Simulation summary

compound & method & remark & minimum thermal conductivity κ_min at room temperature from the Cahill model [W/(m·K)] & high-T Cahill-Watson-Pohl minimum thermal conductivity [W/(m·K)] & longitudinal elastic wave speed [km s⁻¹] & v_T [km s⁻¹] \\
\hline
81.8In2O3·18.2WO3 glass & r2SCAN+rVV10 & a learned potential made the glass & 0.85 & 0.94 & 4.74 & 2.35 \\
amorphous Ge13Sb9Te71Se7 & r2SCAN+rVV10 & a learned potential made the glass; its conductivities tend to be high & 0.23 & 0.23 & 2.15 & 1.16 \\
67.5TiO2·32.5Bi2O3 glass & r2SCAN+rVV10 & a learned potential made the glass & 0.72 & 0.77 & 3.90 & 2.05 \\
As25Te49Se26 glass & r2SCAN+rVV10 & a learned potential made the glass; its conductivities tend to be high & 0.24 & 0.24 & 2.15 & 1.13 \\
75.4Al2O3·24.6TiO2 glass & r2SCAN+rVV10 & a learned potential made the glass & 1.4 & 2.0 & 8.13 & 4.44 \\
C65H35 glass (mass density 1.858 g cm⁻³) & r2SCAN+rVV10 & a learned potential made the glass & 1.8 & 2.9 & 9.32 & 5.19 \\
Si90O10 glass (mass density 2.385 g cm⁻³) & r2SCAN+rVV10 & a learned potential made the glass & 1.1 & 1.3 & 7.62 & 4.38 \\
Si0.67La0.19Al0.14O1.117N0.479 glass & r2SCAN+rVV10 & a learned potential made the glass & 1.1 & 1.4 & 6.46 & 3.54 \\
amorphous Ta88Si12 oxide & r2SCAN+rVV10 & a learned potential made the glass & 0.74 & 0.79 & 3.92 & 2.23 \\
Ge8Te27S65 glass & r2SCAN+rVV10 & a learned potential made the glass; its conductivities tend to be high & 0.28 & 0.28 & 2.34 & 1.23 \\
amorphous Si83Zr12La5 oxide & r2SCAN+rVV10 & a learned potential made the glass & 0.94 & 1.0 & 5.19 & 3.05 \\
22.7Ta2O5·42.9HfO2·27GeO2·7.4WO3 glass & r2SCAN+rVV10 & a learned potential made the glass & 0.76 & 0.82 & 4.06 & 2.19 \\
44.9In2O3·36.2ZnO·18.8SiO2 glass & r2SCAN+rVV10 & a learned potential made the glass & 0.90 & 1.0 & 4.95 & 2.53 \\
In12Si20Te68 glass & r2SCAN+rVV10 & a learned potential made the glass; its conductivities tend to be high & 0.24 & 0.24 & 2.22 & 1.22 \\
Si0.67La0.2Zr0.13O1.051N0.566 glass & r2SCAN+rVV10 & a learned potential made the glass & 1.1 & 1.2 & 5.90 & 3.19 \\
58ZrO2·23SiO2·19TiO2 glass & r2SCAN+rVV10 & a learned potential made the glass & 1.1 & 1.3 & 6.04 & 3.20 \\